Simulation summary

When a neutral Se-on-Ga antisite in In3GaTeSe3 (space group Pmn21) (32-atom cell) is calculated with r²SCAN+D3(BJ), the net spin magnetization integrated over the cell is 1 μB and the maximum site-projected spin moment is 0.418 μB. When a neutral V_Ba center (site 1 of 2) in Ba3Y2MoO9 (space group No. 164) (30-site supercell) is calculated with PBEsol, the net spin magnetization integrated over the cell is 2 μB and the maximum site-projected spin moment is 0.320 μB. We ran PBEsol on a P_C center in Al4CN2O (space group No. 121) (1 of 5 replaced) (remark: doubtful) and found that its net spin magnetization integrated over the cell is 0.098 μB and its maximum site-projected spin moment is 0.001 μB. We ran PBEsol on a Sb_Zr center in AgFeZr2F11 (space group No. 12) (1 of 4 replaced) and found that its net spin magnetization integrated over the cell is 9 μB and its maximum site-projected spin moment is 3.807 μB. We ran r2SCAN on a neutral Sr_i center in SrRuIrO6 (space group No. 149) (27-site supercell) (remark: doubtful) and found that its net spin magnetization integrated over the cell is 5 μB and its maximum site-projected spin moment is 1.467 μB. We ran BLYP on Co substituting for In in chalcopyrite AgInSe2 (space group I-42d) (1 in 8) (remark: doubtful: the moment doesn't fit the electron count, so bands are partly filled on this k-mesh) and found that its net spin magnetization integrated over the cell is 2.904 μB and its maximum site-projected spin moment is 2.117 μB. When a Fe_Mn center in RaMn2O3 (space group No. 12) (1 of 12 replaced) is calculated with PBEsol, the net spin magnetization integrated over the cell is 1 μB and the maximum site-projected spin moment is 3.853 μB. We ran revM11 on a Sb_Se center in ordered PbSe0.5Te0.5 (space group No. 160) (1 of 7 replaced) (remark: doubtful) and found that its net spin magnetization integrated over the cell is 1 μB. We ran r²SCAN+D4 on a neutral V_Mg center in Mg2Cd3ZnTe6 (space group No. 115) (24-site supercell) (remark: doubtful: the moment doesn't fit the electron count, so bands are partly filled on this k-mesh) and found that its net spin magnetization integrated over the cell is 1.856 μB and its maximum site-projected spin moment is 0.258 μB. We ran rev-vdW-DF2 on a Pb_Ga center (site 2 of 3) in GaAlO3 (space group No. 8) (1 of 9 replaced) and found that its net spin magnetization integrated over the cell is 0.925 μB and its maximum site-projected spin moment is 0.233 μB. When Cu substituting for Al (next to 3 C) in Al6C3N2 (space group R-3m) (4.17% Cu) is calculated with LDA (remark: doubtful), the net spin magnetization integrated over the cell is 0.000 μB and the maximum site-projected spin moment is 0.000 μB. When Se substituting for P (next to 1 Al and 3 In) in InAl3P2As2 (space group P3m1) (1 in 18) is calculated with PBEsol (remark: doubtful), the net spin magnetization integrated over the cell is 0.372 μB and the maximum site-projected spin moment is 0.006 μB. When a Fe_Ga center in InGaZnO4 (space group No. 160) (1 of 7 replaced) is calculated with PBEsol, the net spin magnetization integrated over the cell is 5 μB and the maximum site-projected spin moment is 3.765 μB. When a Ga_Ge center in YZnGeN3 (space group No. 9) (1 of 6 replaced) is calculated with r2SCAN, the net spin magnetization integrated over the cell is 1 μB and the maximum site-projected spin moment is 0.379 μB. We ran PBEsol+SOC on a Zr_In center in chalcopyrite AgInS2 (space group No. 122) (25% Zr doping) (remark: doubtful: the moment doesn't fit the electron count, so bands are partly filled on this k-mesh) and found that its net spin magnetization integrated over the cell is 0.624 μB, its maximum site-projected spin moment is 0.285 μB and its maximum absolute site-resolved orbital moment m_orb is 0.025 μB. When a neutral S vacancy (site 2 of 2) in CsAcS2 (space group R3m) (28-atom cell) is calculated with r2SCAN, the net spin magnetization integrated over the cell is 0.000 μB and the maximum site-projected spin moment is 0.024 μB. We ran SCAN+rVV10 on Sb substituting for Cu in delafossite YCuO2 (space group R-3m) (1 in 7) and found that its net spin magnetization integrated over the cell is 2 μB and its maximum site-projected spin moment is 0.456 μB. We ran r2SCAN on an Ag_Zn center in ZnBF5 (space group No. 15) (1 of 4 replaced) and found that its net spin magnetization integrated over the cell is 1 μB and its maximum site-projected spin moment is 0.599 μB. We ran MS-PBEl on vanadium substituting for Mo in NdTlMo2O8 (space group No. 126) (1 of 4 replaced) and found that its net spin magnetization integrated over the cell is 5 μB and its maximum site-projected spin moment is 2.450 μB. When a Cu_Mg center in MgTiF6 (space group No. 225) (1 of 8 replaced) is calculated with r²SCAN+D3(BJ)-ATM, the net spin magnetization integrated over the cell is 1 μB and the maximum site-projected spin moment is 0.833 μB. We ran HSE06 on a neutral Ta_Ti center in TiTaO4 (space group No. 14) (36-site supercell) and found that its net spin magnetization integrated over the cell is 6.976 μB. We ran r2SCAN on P substituting for O (site 1 of 2) in CaCu2O4 (space group Pmna) (1 in 16) and found that its net spin magnetization integrated over the cell is 1 μB and its maximum site-projected spin moment is 0.540 μB. When a neutral V_As center (site 2 of 5) in ordered InP0.375As0.625 (space group No. 156) (48-site supercell) is calculated with OFR2 (remark: doubtful), the net spin magnetization integrated over the cell is 0.334 μB and the maximum site-projected spin moment is 0.037 μB. We ran r²SCAN0 on Sn substituting for As in Zn2Si2P3As (space group C2) (1 in 4) (remark: doubtful) and found that its net spin magnetization integrated over the cell is 0.500 μB and its maximum site-projected spin moment is 0.158 μB.